First-principles data

## rhombohedral PbHgSSe (R3m, #160)
HSE06@PBE results
calculated lowest direct bandgap: 1.211 eV

## tetragonal LiMnPO4 (P-42c, #112)
PBE+U results
net magnetic moment μ: 0.71 μB per atom

## tetragonal perovskite BaTiO3, [001] axis strained uniaxially by -3%
DFT (LDA) results
electron effective mass: 0.59 m0
lab value: unstrained BaTiO3 (P4mm): electron mass = 6.5 m_e

## rhombohedral TaAl (R-3m, #166)
DFT-r2SCAN results
mean atomic volume: 17.2 Å3/atom

## rhombohedral Cr2S3 (R-3, #148)
DFT-PBEsol results
remark: doubtful: it includes the strain energy of another functional's geometry
formation energy from the elements: -0.73 eV/atom
lab value: Cr2S3 (phase not stated): formation enthalpy = -432.3 kJ/mol (298.15 K)

## orthorhombic Li2Sn2O5 (Ccc2, #37)
DFT-PBEsol results
largest Sn–ligand distance in the first coordination shell: 2.005 Å

## monoclinic Si (C2/m, #12), [100] axis strained uniaxially by +1.2%
DFT-PBEsol results
strain-induced change in total energy: 1.050 meV/atom
axial stress under uniaxial loading (tensile positive): 1.389 GPa

## rhombohedral Sb2Te3 (R-3m, #166), [11-20] axis strained uniaxially by +1.5%
DFT-HSE06 results
calculated band gap: 0.00 eV
lab value: unstrained Sb2Te3 (R-3m): band gap = 0.3 eV (300 K)

## hexagonal Ge3Hf3N8 (P-6, #174)
DFT-PBE results
θD from elastic constants: 322.7 K

## epsilon-Hf3N2, [0001] axis strained uniaxially by -1%
DFT-PBEsol results
mean density of states in a window of roughly ±0.2 eV centred on EF: 0.316 states/eV per atom

## hexagonal Pt2Sb3 (P63/mmc, #194)
WC results
remark: doubtful: it includes the strain energy of another functional's geometry
formation energy from the elements: -0.30 eV/atom

## trigonal ScGaAl2N4 (P3m1, #156)
DFT-PBE results
bulk elastic modulus: 168 GPa